DFT results

Task: estimate the BLYP result for a nickel atom occupying a platinum lattice site in hexagonal intermetallic LaPtPdIn [P$\bar{6}$m2, #187] (1 in 8) (remark: doubtful: it includes the strain energy of another functional's geometry).
Answer: energy of substitution 1.29 eV

As measured, VSi2 (P6222) has a formation enthalpy of -122 kJ/mol (298 K, Knudsen effusion mass spectrometry).
Task: estimate the PBEsol result for VSi2 [Fddd] (remark: doubtful: the cell's symmetry or starting geometry may have kept it from a lower structure).
Answer: E$_{form}$ -0.24 eV/atom

Q: What does PBEsol give for a lithium atom occupying a nickel lattice site in monoclinic intermetallic Fe$_{2}$Co$_{3}$Pt$_{2}$Ni [C2, #5] (1 in 4)?
A: The electronic DOS in a window of about ±0.4 eV centered on the Fermi energy is 1.000 states/eV per atom, the near-E$_{F}$ spin polarization is -38.95 %, the net spin magnetic moment per cell is 46.7 Bohr magnetons and the maximum local spin moment is 2.843 Bohr magnetons.

Q: What does PBEsol give for BaZn2Ga6 [P4/mmm] (remark: doubtful)?
A: The electronic DOS in a window of about ±0.4 eV centered on the Fermi energy is 0.336 states/eV per atom.

Task: estimate the r2SCAN+SOC result for a neutral gold-on-palladium antisite defect in rhombohedral intermetallic PdAuBi$_{6}$ [R$\bar{3}$, #148] (32-atom cell, from the pure elements) (remark: doubtful: it includes the strain energy of another functional's geometry).
Answer: formation energy 0.51 eV

Task: estimate the r2SCAN+SOC result for the (110) surface of CaPb [P4/mmm] (20.1 Å film).
Answer: calculated energy gap 0.00 eV

Task: estimate the r2SCAN+D3(BJ)-ATM result for an orthorhombic intermetallic LaYPt$_{2}$(010) slab [Amm2, #38] (3.8 Å film).
Answer: specific surface energy 1.25 J m⁻²

Task: estimate the HSE06 result for a monoclinic Sc$_{2}$Ge$_{2}$Se$_{5}$(010) slab [Cm, #8] (10.9 Å film).
Answer: mean nearest-neighbour distance 2.580 angstrom, film thickness t from the outermost nuclear positions 8.935 angstrom and minimum interatomic distance 2.538 angstrom